Calculated properties

According to WC, tetragonal ordered Si0.5Ge0.5 (P4322) (+2.4% [001] uniaxial strain, lateral dimensions fixed) has a calculated band gap of 0.35 eV. Measurements on Si0.5Ge0.5 (alloy, amorphous) find an optical gap of 1.45 eV (film, hydrogenated a-Si,Ge:H, about 50 at.% Ge, glow discharge, Tauc plot).
At the PBEsol level, Ca4AuGa (P4/mmm) shows a calculated band gap of 0.00 eV.
At the HSE06 level, CaAgP (P63/mmc) shows a calculated band gap of 0.83 eV.
According to LDA, rhombohedral Sc2CCl2 (R-3m) has a calculated band gap of 0.74 eV.
According to HSE06, MnPt3 (Pm-3m) (on the lattice of MnFe3) has a calculated band gap of 0.00 eV.
At the WC level, orthorhombic Li2S (Pnma) shows a calculated band gap of 3.85 eV.
According to HSE06, rhombohedral Zr2PdAl3 (R-3m) (uniaxially strained by -1.5% along [1-100]) has a calculated band gap of 0.00 eV.
At the r2SCAN level, orthorhombic Cu2InGaO4 (Pmma) shows a calculated band gap of 0.84 eV.
According to GW (G₀W₀@HSE06), monoclinic NaAgF2 (P21/m) (uniaxially strained by +2% along [100]) has a calculated band gap of 4.09 eV.
At the HISS level, Zr2N2O (C2/m) shows a calculated band gap of 3.35 eV.
According to RS-DDH, Bi2O2S (Pnnm) (+1% uniaxial strain along [001]) has a calculated band gap of 1.51 eV.
According to HSE12+SOC, TiWCAs (P63mc) has a calculated band gap of 0.00 eV.